Within DD-r²SCAN, Cu on Ga's site in zinc-blende GaAs [F-43m] (net spin 1 μB at charge -1 and 0 μB at charge -2) (remark: such values missed their lab check) is found to have a reorganization energy in charge state -1, from the optimized geometry of charge state -2 of 0.08 eV, a Huang–Rhys factor in charge state -1, starting from the geometry of charge state -2 of 5.5, an accepting-mode phonon energy ħΩ for charge state -1, along the -1/-2 configuration coordinate of 14 meV, a reorganization energy in charge state -2, from the optimized geometry of charge state -1 of 0.09 eV, a Huang–Rhys factor in charge state -2, starting from the geometry of charge state -1 of 5.8 and an accepting-mode phonon energy ħΩ for charge state -2, along the -1/-2 configuration coordinate of 15 meV.
The oxygen–tungsten complex (O_i–W_In) in InGaZnO4 [P2/m] (with an ordered cation distribution, In sublattice site surrounded by 6 O at 2.19 Å on average, net spin moment 0 μB when the charge is +1 and 1 μB when it is 0, in a metastable geometry when it is +1) was studied in hybrid DFT (HSE06) (remark: such barriers missed their lab check, and real ones can be far lower), where its classical thermal barrier for electron capture from the 1D configuration-coordinate model, starting charge state +1 equals 0.13 eV, its non-radiative electron-capture barrier by Marcus theory, starting from charge state +1 equals 0.13 eV, its classical hole capture barrier at charge 0 from the configuration coordinate diagram equals 0.92 eV and its Marcus hole-capture barrier, q = 0 equals 0.78 eV.
the dissociation of adsorbed AlH3(N(CH3)3) into adsorbed AlH3 and adsorbed N(CH3)3 on Ru(0001) with 13.8 Al nm⁻² preadsorbed (surface cell area 1.02 nm²) was studied in rev-vdW-DF2 (remark: this method missed its lab check on clean surfaces' barriers; an adsorbed state may be short-lived; the surface itself rearranges; no saddle, as the path falls straight to the products), where its energy of the highest point on the proposed path relative to the adsorbed reactant equals 0.13 eV.
Within ωB97M-V/SMD//B3LYP-D4, the aqueous cleavage of the Si-O bond of Si(OH)3-OSi(OH)3 (a cluster model of SiO2) by HF (no further explicit waters, etchant at 1 mol/L, associative path) (remark: this method missed its lab check; the change with temperature is unreliable) is found to have an overall free-energy barrier ΔG‡ (80 °C, largest climb from the reactants or any earlier minimum) of 100.8 kJ mol⁻¹ and a base-10 logarithm of the per-bond Eyring rate in s⁻¹ at 80 °C and an etchant concentration of 1 mol L⁻¹ of -2.0.
An O atom (bonded to 2 In and 1 Zn; 3.92 Å from the defect) at an O vacancy holding two H (charge 0; as one H on metal and a hydroxyl; the missing O was bonded to 2 In and 1 Ga; nearest metals Ga at 1.9 Å, In at 2.3 Å, In at 2.5 Å, Zn at 3.2 Å and Zn at 3.8 Å) in amorphous multicomponent oxide with In, Ga and Zn cations in a mole ratio of 5:1:6 was studied in HSE06 on r²SCAN geometries (remark: such values missed their lab check; a learned potential made the glass; it may ionize in a larger cell; the sign means little, as η is near 1), where its C_Q(¹⁷O) equals 4.91 MHz.
interstitial F in the subsurface of Al-terminated NiAl(100) (least strongly bound atom of the F adlayer (4.5 nm⁻², 3 per cell), lowest-energy site at a depth of 2.15 to 4.3 Å, other adatoms remaining on the surface) was studied in BEEF-vdW on rescaled rev-vdW-DF2 geometries (remark: the same calculation in rev-vdW-DF2 missed its lab check on pure metals; reference state: metastable, as a structure with another adatom moved lies lower), where its ΔE relative to on-surface F equals 4.71 eV.
substitutional F at the O site in a-InGaZnO with In:Ga:Zn = 1:1:2 (fourfold O site in the pristine host, with Ga at 1.83 Å and Zn at 1.95, 1.97 and 2.05 Å) was studied in HISS (remark: a learned potential made the glass; not checked against measurements; one site in one model), where its Fermi level, counted upwards from the conduction band minimum, at which the ion takes two electrons and parts into a neutral O vacancy and a distant ion (charge +1) equals 0.00 eV.
Cleavage along a (100) plane doped with Fe at Mo sites in Mo [Im-3m] (2.52 Fe atoms/nm² (1 per 4 primitive surface cells), charge-neutral supercell, cleaved between atomic layers 1.58 Å apart) was studied in RPBE on rescaled r²SCAN geometries (remark: not checked against measurements; may be of another magnetic state), where its change in work of separation per Fe solute atom vs. the undoped crystal, without surface relaxation equals -1.02 eV, its maximum traction under rigid separation (estimated at the r2SCAN peak-traction opening) equals 35.8 GPa and its relative shift of the maximum traction from the pure-crystal value, estimated at the opening of maximum traction in r2SCAN equals -3.7 %.
Within DD-PBE0 on HSE06 geometries, palladium at the zinc position in wurtzite ZnO [P63mc] (charge +2, spin 1, about C3v symmetry, nucleus: Zn with 4 O at 1.94 to 2.01 Å, 3.37 Å from the atom with the most spin, mean of 6 alike) (remark: the isotropic part lacks core polarization) is found to have an isotropic hyperfine coupling constant of ⁶⁷Zn of -3.41 MHz and an axial component (A∥ − A_iso)/2 of the ⁶⁷Zn hyperfine tensor of 0.74 MHz.
RuO4 adsorbed on aminated monoclinic HfO2 (001) with surface densities of 3.8 bridging NH2 and 3.8 bridging OH per nm² (0.95 intact molecules per nm²) was studied in r²SCAN+rVV10 (remark: the surface is metastable, as it has a lower form), where its Bader charge on the adsorbate (net, positive for electron loss) equals -0.19 e and its adsorption-induced vacuum level shift equals 0.16 eV.
gaseous Sn(SH)4 (name: tetrakis(sulfanyl)tin) was studied in G0W0@ωB97X-D3(BJ)//ωB97X-D3(BJ), where its negative of the energy of occupied level 1 relative to vacuum, counted from the highest, degenerate levels grouped equals 10.0 eV.
Within HISS, interstitial O near the interface of Al2O3 on cation-terminated In0.5Ga0.5As(001) (0.8 Å into the In0.5Ga0.5As from interface 2, the lower cation-terminated (001) face of In0.5Ga0.5As against Al2O3, bonded to 1 As + 1 In at charge 0, bonded to 1 Ga + 2 In at charge -2, Fermi level at the VBM of In0.5Ga0.5As, against O2 molecules) (remark: one site in one model; not checked against measurements) is found to have a formation energy of the defect with charge q = 0 of -1.37 eV, a formation energy of the defect with charge q = -1 of 0.77 eV and a formation energy of the defect with charge q = -2 of 0.69 eV.
(V_O + N) near the interface of amorphous SiO2 with overlying monoclinic HfO2(001) (0.8 Å from interface 2, on the monoclinic HfO2 side) was studied in HISS (remark: one site in one model; a lower state of another sort isn't counted; not checked against measurements), where its binding energy (positive if bound) relative to a free N atom (Fermi level at mid-gap of monoclinic HfO2) equals 3.06 eV.
Within r²SCAN on HSE06 geometries, ruthenium at the tin position in rutile SnO2 [P42/mnm] (charge +1, spin 3/2, about D2h symmetry, nucleus: O with 3 Sn at 2.06 to 2.07 Å, 4.25 Å from the atom with the most spin, mean of 8 alike) is found to have an e²qQ/h for ¹⁷O of 6.39 MHz and an atomic spin population (Voronoi partitioning) of 0.004 electrons.
Within DFT (r2SCAN), Pca2₁ ZrO2 with 6.25% Ce on the cation sites (+1% biaxial strain relative to the polar phase's (111) plane, lowest-energy orientation for this phase, one Zr30Ce2O64 SQS cell) (remark: not checked against measurements) is found to have a shortest edge length of the pseudo-cubic unit cell of 5.122 Å, a pseudocubic lattice parameter bpc, with apc ≤ bpc ≤ cpc of 5.143 Å and a longest edge of the pseudocubic cell of 5.327 Å.
a single Mo adatom on bare β-Si3N4(0001) was studied in r²SCAN+rVV10 (remark: the surface is metastable, as it has a lower form), where its closest N separation at the diffusion saddle point (lowest-barrier hop) equals 1.76 Å, its height h at the TS of the most favorable hop, above the top atom of the clean surface equals 1.23 Å, its Bader charge at the saddle point for the most favorable hop equals 0.93 e and its adatom local spin magnetic moment, magnitude, by Hirshfeld analysis at the saddle of the minimum-barrier hop equals 2.69 μ_B.
Within DFT (r2SCAN), oxygen at an interstitial site near the junction of orthorhombic-phase Hf0.5Zr0.5O2(100) and amorphous SiO2 (depth of 4.8 Å in amorphous SiO2 from interface 1, 2 Si neighbor(s) in charge state 0, 2 Si neighbor(s) in charge state -2) (remark: one site in one model; the defect moves or rebonds away from this site; its depth differs with its charge; the same calculation in HSE06 missed its lab check) is found to have a Hubbard U of the defect level, U_eff, with q = -1 as the middle charge state of 0.06 eV.
the reaction W(CO)6(g) + chd(g) → W(s) + C6H6(g) + 1/2 CHCCHCHCCH(g) + 3 CO2(g) (chd: 1,3-cyclohexadiene) was studied in CCSD(T) with measured sublimation enthalpies, where its 298 K reaction enthalpy equals 0.12 eV.
Within HSE06 ΔSCF on r²SCAN geometries, the titanium–nitrogen complex (Ti_In–N_O) in c-In2O3 (charge +2, on the In site with 6 O at 2.13 to 2.23 Å, atom: N with 1 O at 1.51 Å, 1 Ti at 1.93 Å and 2 In at 2.36 Å, part of the defect) (remark: such values missed their lab check) is found to have a ΔEB(N 1s) relative to N_O (q = -1) of 3.69 eV.
Within r²SCAN+rVV10, a wurtzite-phase Al0.67Sc0.33N (0001) layer between two grounded Ti-terminated TiN (111) contacts (8 cation planes thick, ordered alloy with zigzag chains of the rarer cation, rock-salt TiN strained to fit the film, abrupt single-domain model, polarized from bottom to top, with one N vacancy in the layer of cation plane 7 from the bottom, one per 55 Å², neutral cell, planes counted from the interface that the polarization points away from) (remark: not checked against measurements; the electrode is strained by up to 5.6%) is found to have an avg. cation Bader charge, cation plane no. 7 of 1.98 e and an avg. cation Bader charge, cation plane no. 8 of 1.67 e.
The vacancy–magnesium complex (V_N–Mg_B) in cubic BN (+1 charge state, S = 1/2, near-C3v symmetry) was studied in r²SCAN on HSE06 geometries, where its integrated spin density summed over all B sites equals 0.60 electrons, its integrated spin density summed over all Mg sites equals 0.16 electrons and its integrated spin density summed over all N sites equals 0.24 electrons.
Within DFT (r2SCAN), Ge on Zr's site next to Ge on Zr's site in monoclinic ZrO2 [P21/c] (in its lowest form at each charge) (remark: not checked against measurements) is found to have a (0/2-) defect level above the top of the valence band of 3.00 eV, a pressure coefficient of ε(0/-2) − EV of 32 meV/GPa and a d(EC − ET)/dp, 0/-2 level of -31 meV/GPa.
pristine a-Al2O3 after substitution of S for 7.2 O/nm² (1.11 nm² surface cell) was studied in r²SCAN+rVV10 (remark: a rebuilt layer, which a real surface needn't reach; from a provisional projection; one patch of a glass that a learned potential made), where its mean ICOHP for S-Al pairs where the added S binds to 2 Al equals -6.56 eV and its average S–Al ICOBI of added S atoms coordinated to 2 Al equals 0.92.
Within r²SCAN+rVV10, the etch step SOCl2(g) → Cl (on 2 Ga) + SOCl (on 1 Ga and 1 O) (SOCl2 breaking its S-Cl bond) on clean β-Ga2O3(010) surface (1.37 nm² surface cell) (remark: the surface is metastable, as it has a lower form; charges from the smooth valence density) is found to have a net charge of the gas-derived atoms at the transition state from Bader analysis of -0.15 e and a net charge of the gas-derived atoms from Bader analysis of the adsorbed product state of 0.05 e.